DFT results

1. LaScO3 (100) covered by Nb (110): r²SCAN+rVV10 with HSE06 band edges n-type barrier height 1.33 eV
2. Al (111)/Ba3P2O8 (0001) interface: r²SCAN+rVV10 with HSE06 band edges (remark: this method failed a lab check: a barrier's change between two metals on one substrate) n-type barrier height 4.71 eV, p-type barrier height 2.35 eV
3. TiGa3 (101)/MgCO3 (10-14) interface: r²SCAN+rVV10 with HSE06 band edges (remark: this method failed a lab check: a barrier's change between two metals on one substrate) n-type barrier height 2.52 eV, p-type barrier height 4.63 eV
4. amorphous Al0.5Sn0.5O1.5N0.17 on GaN: r²SCAN with hybrid band edges (remark: a learned potential made the glass; this method failed a lab check: barrier for electrons) conduction band offset (Al0.5Sn0.5O1.5N0.17 relative to GaN) 0.0510 eV
5. Pt (100)/Ga4GeO8 (20-1) interface: r²SCAN+rVV10 with HSE06 band edges (remark: this method failed a lab check: a barrier's change between two metals on one substrate) n-type barrier height -0.0972 eV, p-type barrier height 4.35 eV
6. LaGa2 (0001)/GaSe (0001) [P63/mmc] interface, fit 2: r²SCAN+rVV10 with HSE06 band edges (remark: this method failed a lab check: a barrier's change between two metals on one substrate) n-type barrier height 0.816 eV, p-type barrier height 0.977 eV
7. Ti3AlC (100)/Ca2Ge (100) interface: r²SCAN+rVV10 with HSE06 band edges (remark: this method failed a lab check: a barrier's change between two metals on one substrate) n-type barrier height 0.279 eV, p-type barrier height 0.416 eV
8. Ti3Al (0001)/MoSe2 (0001) interface: r²SCAN+rVV10 with HSE06 band edges (remark: this method failed a lab check: a barrier's change between two metals on one substrate) n-type barrier height 0.646 eV, p-type barrier height 0.756 eV
9. Mg (0001)/hexagonal MoS2 (0001) interface, fit 2: r²SCAN+rVV10 with HSE06 band edges (remark: this method failed a lab check: a barrier's change between two metals on one substrate) n-type barrier height 0.548 eV, p-type barrier height 0.898 eV
10. ZrS2 monolayer on a Pt (110) electrode: r²SCAN+rVV10 with HSE06 band edges (remark: the sheet didn't stay whole; this method failed a lab check: a barrier's change between two contacts, against spectra) n-type barrier height 0.703 eV, p-type barrier height 1.28 eV
11. Cmcm ZrGe2(010) on Pnnm InS(010): r²SCAN+rVV10 with HSE06 band edges (remark: this method failed a lab check: a barrier's change between two metals on one substrate) n-type barrier height 0.949 eV, p-type barrier height 0.939 eV
12. β-W (100)/Ca3SnO (100) interface, fit 2: r²SCAN+rVV10 with HSE06 band edges (remark: this method failed a lab check: a barrier's change between two metals on one substrate) n-type barrier height 0.937 eV, p-type barrier height -0.696 eV
13. Hf5Ge3 (0001)/CaF2 (111) interface: r²SCAN+rVV10 with HSE06 band edges (remark: this method failed a lab check: a barrier's change between two metals on one substrate) n-type barrier height 1.72 eV, p-type barrier height 7.77 eV
14. TiSi2 (010) [Cmcm]/K3Sb (0001) interface: r²SCAN+rVV10 with HSE06 band edges (remark: this method failed a lab check: a barrier's change between two metals on one substrate) n-type barrier height 0.591 eV, p-type barrier height 0.278 eV
15. HfTe3 (001)/GdScO3 (001) interface: r²SCAN+rVV10 with HSE06 band edges (remark: this method failed a lab check: a barrier's change between two metals on one substrate; 4f levels left out) n-type barrier height 4.90 eV, p-type barrier height 1.38 eV
16. P6/mmm NbB2(0001) on Pm-3m SrTiO3(100): r²SCAN+rVV10 with HSE06 band edges (remark: this method failed a lab check: a barrier's change between two metals on one substrate) n-type barrier height 0.147 eV, p-type barrier height 3.19 eV